Simulation summary

compound & space group & case & functional & remark & result \\
\hline
cubic Rh & Fm$\bar{3}$m & silver diffusion by exchange with a vacancy, substitutional on the Rh site, paired with V_Rh & RPBE on r2SCAN geometries & the same calculation in r2SCAN missed its lab check on differences between solutes & Q with thermal equilibrium vacancies 3.25 eV; Q at fixed vacancy concentration 1.50 eV \\
wurtzite GaN co-doped with Zn (25% of cation sites) and W (8.33% of cation sites) & - & fully relaxed Ga$_{32}$Zn$_{12}$W$_{4}$N$_{48}$ supercell, one special quasi-random structure & r2SCAN+rVV10 & not checked against measurements; the gap is narrow, which makes responses unsure & low-frequency dielectric constant for E ⊥ c, clamped cell 12.22; ε$_{33}$^S (static) 13.29 \\
the gas-phase dissociative ionization e⁻ + SnF2Cl → SnF2 + Cl⁺ + 2 e⁻ & - & - & r2SCAN-D4//ωB97X-D3(BJ) & not checked against measurements & thermodynamic energy threshold E$_{thr}$ at 0 K 14.80 eV \\
the gas-phase dissociation MoOCl(OtBu)⁺ → MoOCl⁺ + OtBu & - & - & ωB97M-V//ωB97X-D3(BJ) & not checked against measurements & E$_{diss}$ at 0 K 4.51 eV \\
clean Ru(0001) & - & reaction HfCp(NMe2)3 → C11H22HfN3* + H* (by C-H scission; HfCp(NMe2)3 = (cyclopentadienyl)tris(dimethylamido)hafnium) at a full inhibitor layer of diethyl sulfide (bound by Et2S → C2H5S* + C2H5*; 2.5 per nm²), less one molecule per cell,, surface cell area 1.57 nm² & r2SCAN+rVV10 & - & Bader charge of the reacting Ru atom at the transition state 0.07 e; Bader charge of the reacting C atom at the transition state -0.32 e; Bader charge of the reacting H atom at the transition state -0.01 e \\
atomic Si adsorbed on Si-terminated TiSi(210) (axes b < c < a) & - & - & rev-vdW-DF2 & - & net QTAIM charge on the adsorbate -0.27 e; ΔΦ (after minus before adsorption) at one adsorbate per 0.97 nm² 0.09 eV; highest harmonic vibrational frequency of the adsorbate 331 cm⁻¹ \\
gas-phase reaction ScCl3 → ScCl2 + Cl & - & - & a collision-limit estimate on PBE0-D3(BJ) & not checked against measurements & upper bound on log10(k∞/s⁻¹) at 200 °C -37.3; upper bound on log10(k∞/s⁻¹) at 300 °C -27.8; upper bound on log10(k∞/s⁻¹) at 400 °C -21.2 \\
cubic diamond (C) & - & O$_{\mathrm{C}}$, neutral defect with 2 unpaired electrons & HSE06 (partly with r2SCAN force constants) + T-matrix and Boltzmann transport & the same calculation in r2SCAN missed its lab check; leaves out scattering by the defect's spin or reorientation; from a small supercell, whose images affect the defect strongly & defect concentration at which κ$_{latt}$(300 K) is 10% below its defect-free value 2.2e+18 per cm³; defect concentration at which κ$_{latt}$(300 K) is 50% below its defect-free value 3.5e+19 per cm³ \\
SiBrCl* → SiCl* + Br* on the Si-terminated (10$\bar{1}$1) surface of hexagonal MoSi$_{2}$ & - & - & harmonic transition-state theory on RPBE//rev-vdW-DF2 & the surface itself rearranges & log10 of the forward rate constant in s⁻¹ at 200 °C 8.7; log10 of the forward rate constant in s⁻¹ at 300 °C 9.4; log10 of the forward rate constant in s⁻¹ at 400 °C 9.9; log10(k$_{rev}$/s⁻¹) at 300 °C, per site at unit coverages 5.5 \\
amorphous Ga$_{2}$O$_{3}$ (a-Ga$_{2}$O$_{3}$) & - & O atom (neighbours Ga at 1.86 Å (which has 5 O), Ga at 1.89 Å (4 O), Ga at 1.91 Å (5 O); 2.31 Å from the defect) at an O vacancy (charge +2; the missing O was bonded to 4 Ga; nearest metals Ga at 1.9 Å, Ga at 2.1 Å, Ga at 2.4 Å, Ga at 2.6 Å and Ga at 3.1 Å) & r2SCAN ΔSCF & not checked against measurements; a learned potential made the glass; without the cell's charged background, about 0.2 eV higher per unit of positive charge & O 1s core-level shift (CLS) from the mean O binding energy in the pristine film 0.39 eV \\
zinc-blende SiGe & - & (F$_{\mathrm{i}}$–Sb$_{\mathrm{Si}}$) defect complex, ordered alloy, lowest-energy configuration for each charge state & HSE06 & not checked against measurements & algebraically smallest eigenvalue of P$_{ij}$, the elastic dipole tensor, in the 0 charge state (positive if the crystal expands) 7.7 eV; intermediate principal elastic dipole component, charge 0 (sign convention: positive = expansive) 10.3 eV; elastic dipole tensor, max. principal value (q = 0, > 0 for expansion) 11.3 eV \\
polar Pca2₁ Hf$_{0.75}$Zr$_{0.25}$O$_{2}$ containing Ga on 6.25% of cation sites together with compensating O-site vacancies on 1.56% of O sites & - & fully relaxed Hf$_{23}$Zr$_{7}$Ga$_{2}$O$_{63}$ supercell, one special quasi-random structure & r2SCAN+rVV10 & - & cell volume normalised by the number of cation sites 33.15 Å^3; mean polar displacement of the anions from their fluorite sites 0.251 Å \\
adsorbed HCl on a dried amorphous SiO$_{2}$ surface having strained, exposed Si atoms and 1.4 free OH groups per nm² & - & 0.69 intact molecules per nm² & rev-vdW-DF2//r2SCAN+rVV10 & the same calculation in r2SCAN+rVV10 missed its lab check; one small patch, and a learned potential made the glass; the surface is metastable, as it has a lower form & adsorption energy, defined as E(adsorbate/surface) − E(surface) − E(free adsorbate) -0.44 eV \\
reaction MoH$_{2}$Cl(g) + e⁻ → MoHCl⁺(g, rearranged) + H⁻(g) + e⁻ & - & - & PBE0-D3(BJ)//ωB97X-D3(BJ) & not checked against measurements & thermodynamic energy threshold E$_{thr}$ at 0 K 9.88 eV \\
rhombohedral AlF$_{3}$ & - & B$_{\mathrm{i}}$ & G₀W₀@r2SCAN + r2SCAN relaxation energies & a lower state may be missing; an unsure finite-size correction; the host's gap may be too narrow; not converged with the cell's size; not checked against measurements & (+/3+) defect level above the top of the valence band 7.07 eV \\
gaseous SiS2 & - & name: silicon disulfide & ωB97X-D3(BJ) & - & harmonic wave number ν̃ of vibration 1 of 4 in order of increasing energy 203 cm⁻¹; harmonic wave number ν̃ of vibration 2 of 4 in order of increasing energy 203 cm⁻¹; harmonic wave number ν̃ of vibration 3 of 4 in order of increasing energy 546 cm⁻¹; harmonic wave number ν̃ of vibration 4 of 4 in order of increasing energy 964 cm⁻¹ \\
gaseous HfCl(OMe) & - & name: chloro(methoxo)hafnium & CCSD(T)//ωB97X-D3(BJ) & not checked against measurements; the spin-orbit correction may lower a closed shell slightly too much & VIE 7.50 eV; adiabatic ionisation potential (AIP) 7.01 eV; EA_vert 0.54 eV; EA_adiab 0.68 eV \\
Hf on W's site in free-standing monolayer 2H-WS2 & - & - & r2SCAN+rVV10 & - & stable charge state at midgap Fermi level -1 e \\
homogeneous gas-phase silylation step Rh(CH$_{2}$CHCH$_{2}$)$_{3}$ + SiH$_{4}$ → Rh(CH$_{2}$CHCH$_{2}$)$_{2}$(SiH$_{3}$) + CH$_{3}$CHCH$_{2}$ & - & - & ωB97X-D3(BJ) & - & new Rh–Si bond length in the first product 2.28 Å; Mayer bond index for the Rh-Si bond formed in the first product 0.89; partial atomic charge (Hirshfeld) on Rh in product 1 0.23 e; new H–C bond length in the second product 1.10 Å; Mayer bond order of the new H-C bond in the second product 0.96 \\
gaseous Ni(PH3)⁺ & - & cation of: (phosphine)nickel & ωB97M-V//ωB97X-D3(BJ) & - & ground-state multiplicity 2 \\
gas-phase reaction Mo(NtBu)2(OEt)2 → Mo(NtBu)2(OEt) + OEt & - & - & a collision-limit estimate on ωB97M(2)//PBE0-D3(BJ) & not checked against measurements & upper bound on log10(k∞/s⁻¹) at 200 °C -21.4; upper bound on log10(k∞/s⁻¹) at 300 °C -13.9; upper bound on log10(k∞/s⁻¹) at 400 °C -8.7 \\
reaction [Mn(H$_{2}$O)$_{6}$]²⁺ + C$_{5}$H$_{7}$O$_{2}$⁻ ⇌ [Mn(C$_{5}$H$_{7}$O$_{2}$)(H$_{2}$O)$_{4}$]⁺ + 2 H$_{2}$O in aqueous solution & - & ligand, in any protonation state: acetylacetonate & PBE0-D3(BJ)/SMD//B3LYP-D4 with 12 explicit outer waters & the same calculation in ωB97M-V/SMD missed its lab check; the method's mean absolute error on like measurements is 2.2 log units & log10 K$_{assoc}$ at T = 25 °C 8.0 \\
InMe3 adsorbed on bare monoclinic ZrO2(-111) & - & 0.75 intact molecules per nm² & RPBE-D3//r2SCAN+rVV10 & not checked against measurements & adsorption energy, defined as E(adsorbate/surface) − E(surface) − E(free adsorbate) -1.05 eV \\
gaseous AsI3 & - & name: arsenic triiodide & r2SCAN-D4//ωB97X-D3(BJ) & this method's mean absolute error is over its lab check's limit & VIE 8.82 eV \\
I* on Al-terminated RuAl(100) (* = surface-bound atom) & - & - & rev-vdW-DF2 & this method missed its lab check on binding energies & ΔG$_{ads}$ (harmonic approximation, 200 °C, 10 Pa) -2.13 eV; ΔG$_{ads}$ (harmonic approximation, 300 °C, 10 Pa) -1.93 eV; ΔG$_{ads}$ (harmonic approximation, 400 °C, 10 Pa) -1.73 eV \\
isolated system of one neutral tin atom and one neutral mercury atom & - & lowest electronic state identified & scalar-relativistic r2SCAN & - & highest occupied orbital eigenvalue ε$_{H}$ at 0.4 Å -3.09 eV; highest occupied orbital eigenvalue ε$_{H}$ at 0.45 Å -5.53 eV; highest occupied orbital eigenvalue ε$_{H}$ at 0.5 Å -6.38 eV; highest occupied orbital eigenvalue ε$_{H}$ at 0.6 Å -2.60 eV; highest occupied orbital eigenvalue ε$_{H}$ at 0.7 Å -4.02 eV; highest occupied orbital eigenvalue ε$_{H}$ at 0.8 Å -5.23 eV \\
(0001) face of beta-Si$_{3}$N$_{4}$ carrying 6.0 NH$_{2}$ and 6.0 NH groups per square nanometer & - & etch step (*N)SnF3 + H2O(g) → *NH + SnF3(OH)(g) (H2O breaking the last Sn-N back bond; once the site has reacted with 2 HF; Sn in place of the reacting Si atom; the site also has a dative bond to *NH; the site also has a dative bond to *NH2), cell area 1.50 nm² & HSE06-D3(BJ)//r2SCAN+rVV10 & - & calculated energy gap E$_{g}$ of the thin slab with its surface states prior to the reaction 4.84 eV; vacuum-aligned HOMO level of the starting slab -5.92 eV; vacuum-aligned LUMO level of the starting slab -1.08 eV; calculated electronic gap of the thin product slab (surface states included, no gas-phase products present) 4.28 eV; highest occupied orbital energy ε$_{HOMO}$ of the slab relative to E$_{vac}$ (post-step, any volatile product removed) -5.05 eV; E$_{LUMO}$ − E$_{vac}$ of the slab (after the step, any gaseous product desorbed) -0.77 eV \\
HfO$_{2}$ in the non-polar Pbcn phase with W substituting on 6.25% of cation sites and cation vacancies on 3.12% of cation sites compensating the charge & - & fully relaxed Hf$_{29}$W$_{2}$O$_{64}$ supercell, one special quasi-random structure & r2SCAN+rVV10 & not checked against measurements & energy difference from the polar Pca2_1 phase, E − E(Pca2_1) 44.4 meV per formula unit \\
amorphous oxide with a metal composition of In:Ga:Zn = 5:1:3 & - & O atom (neighbours Zn at 1.98 Å (which has 5 O), Zn at 2.06 Å (4 O), In at 2.13 Å (5 O), In at 2.17 Å (6 O)), quenched structure 1, no defects, broadening of 1 eV, energy axis shifted so the ZnO peak matches experiment & r2SCAN with half a core hole & not checked against measurements; a learned potential made the glass & absolute height of the 1st of 3 peaks in the oxygen K-edge absorption spectrum 1.08 Mb; O K-edge XAS peak cross-section (peak 2 of 3) 1.22 Mb; O K-edge absorption cross section at the 3rd of 3 peaks 0.77 Mb \\
amorphous oxide with a metal composition of In:Ga:Zn = 3:2:1 & - & In atom (with a share of the trapped electrons; neighbours O at 2.23, 2.23, 2.24 and 2.38 Å; nearest metal In at 2.81 Å; 4.25 Å from the defect) at interstitial H (charge -1; as a hydroxyl; nearest metals Zn at 2.3 Å, Ga at 2.5 Å, In at 2.7 Å, In at 2.7 Å and In at 2.7 Å) & LAK on r2SCAN geometries & such values missed their lab check, which had only other elements; a learned potential made the glass; it may ionize in a larger cell; metals trap two of the electrons, and in HSE06 such forms are almost never as stable as charge +1; includes a lasting rearrangement of the glass; the sign means little, as η is near 1 & C_Q (e²qQ/h) of ¹¹⁵In -277 MHz; electric-field-gradient (EFG) asymmetry η 0.93 \\
substitutional Al at the Si site 0.6 Å below the Co/Si-terminated CoSi(100) surface & - & - & RPBE on rescaled rev-vdW-DF2 geometries & the same calculation in rev-vdW-DF2 missed its lab check on pure metals; the clean slab may be magnetic & Al_Si defect formation energy with chemical potentials from solid Al and solid Si 0.09 eV \\
amorphous InGaZnO$_{4}$ (a-InGaZnO$_{4}$) & - & O atom (neighbours Zn at 1.95 Å (which has 4 O), In at 2.18 Å (5 O), In at 2.21 Å (4 O), In at 2.26 Å (5 O); 3.16 Å from the defect) at an O vacancy (charge +1; the missing O was bonded to 2 In and 1 Zn; nearest metals In at 1.9 Å, In at 2.2 Å, Zn at 2.5 Å, Ga at 3.4 Å and Ga at 3.6 Å) & LAK on r2SCAN geometries & a learned potential made the glass; this form is never the stable one in HSE06 & N$_{s}$↑ − N$_{s}$↓ in the atom's PAW sphere 0.004 electrons; atomic p spin population (PAW sphere) 0.039 electrons \\